| crystal | space group | case | theory | remark | S 2p core-level binding energy shift relative to substitutional S on the As site in charge state +1 [eV] | initial-state S 2p binding-energy shift with respect to the S_As defect with charge +1 [eV] | final-state screening term in ΔE$_B$(S 2p) relative to S_As(q = +1) [eV] |
|---|---|---|---|---|---|---|---|
| zinc-blende GaAs | F-43m | S on As's site next to Si on Ga's site, charge 0, atom: S with 3 Ga at 2.34 to 2.35 Å, part of the defect | r2SCAN ΔSCF | such values missed their lab check, which had only other elements; one k-point can split like atoms by about 0.3 eV | -1.20 | -1.31 | 0.11 |